Computed values

When c-CH2CH2CH2CH2CH2/Ru(10-15) is calculated with rev-vdW-DF2, the smallest bond length between H of the adsorbate and Ru of the surface is 2.00 angstrom, the intra-adsorbate C–H bond length is 1.15 angstrom and the d_max(C-C) within the adsorbate is 1.55 angstrom.